When a (001) slab of Cu1 Pt2 (roughly 11 Å in thickness, outermost Pt sites occupied by Ni) is calculated with DFT-PBEsol, the near-Fermi-level density of states (DOS, window half-width ≈ 0.2 eV) is 1.788 states/eV per atom, the near-E<sub>F</sub> spin polarization is -63.49 % and the maximum spin magnetic moment on a single atom is 0.660 μB.
We ran DFT-HSE06 on the (010) surface of CuIn3 [P21/m] (7.9 Å film) (remark: doubtful) and found that its near-Fermi-level density of states (DOS, window half-width ≈ 0.2 eV) is 0.389 states/eV per atom.
We ran DFT (LDA) on the (100) facet of Bi2 Hg1 Sn2 [No. 2] (slab thickness = 8.8 Å) (remark: doubtful) and found that its near-Fermi-level density of states (DOS, window half-width ≈ 0.2 eV) is 0.463 states/eV per atom.
When Mo2 V5 [No. 12] is calculated with DFT-PBEsol, the near-Fermi-level density of states (DOS, window half-width ≈ 0.2 eV) is 1.220 states/eV per atom, the shear modulus (VRH average) is 49.27 GPa, the Young's modulus (Voigt–Reuss–Hill average) is 137.5 GPa, the Poisson's ratio (Voigt–Reuss–Hill average) is 0.396, the aggregate compressional wave velocity V<sub>P</sub> is 6.047 km/s and the polycrystalline shear wave velocity is 2.513 km/s.